Q: What does SevenNet-l3i5 (machine-learned potential) give for PtCu3Al3 in R3m, rhombohedral?
A: The incompressibility is 134 GPa.

Task: estimate the PET-OMat-S (machine-learned potential) result for ZrPdNiAl in P-6m2, hexagonal.
Answer: incompressibility 146 GPa

Q: What does SevenNet-0 (machine-learned potential) give for BAl2Sb2As in P3m1, trigonal?
A: The incompressibility is 61 GPa.

Q: What does MACE-MPA-0 (machine-learned potential) give for LiCd2GaSe4 in I-4, tetragonal?
A: The incompressibility is 36 GPa.

Q: What does rVV10 give for ordered HfS1.5Te0.5 in P3m1, trigonal?
A: The incompressibility is 36 GPa.

Q: What does MACE-MPA-0 (machine-learned potential) give for Y3Co2Sn3 in C2/m, monoclinic?
A: The incompressibility is 73 GPa.

Q: What does DFT-r2SCAN give for NaHTe in P21/m, monoclinic?
A: The incompressibility is 16 GPa.

Q: What does PET-OMAD-S (machine-learned potential) give for HfTa2SiC4 in P3m1?
A: The incompressibility is 191 GPa.

Q: What does PET-OMat-S (machine-learned potential) give for Hg3ZnSe2Te2 in R3m?
A: The incompressibility is 38 GPa.

Task: estimate the PET-OMat-S (machine-learned potential) result for Ba2VO3 in C2/m, monoclinic.
Answer: incompressibility 85 GPa

Task: estimate the SevenNet-0 (machine-learned potential) result for Zr3Nb3Ge2Si in P-62m, hexagonal.
Answer: incompressibility 150 GPa

Q: What does DFT-r2SCAN give for CoCu3 in Cmmm?
A: The incompressibility is 164 GPa.

Q: What does PET-OMAD-S (machine-learned potential) give for Pt2Pb5 in R-3m, rhombohedral?
A: The incompressibility is 60 GPa.

Q: What does DFT-PBEsol give for GdAu2Mg in Fm-3m, cubic (constrained to the GdAu2Li lattice)?
A: The incompressibility is 105 GPa.

Task: estimate the SevenNet-0 (machine-learned potential) result for CoV2Si2 in P4/mbm.
Answer: incompressibility 189 GPa

Task: estimate the MACE-MPA-0 (machine-learned potential) result for Pt2VTeSe5 in Cm, monoclinic.
Answer: incompressibility 35 GPa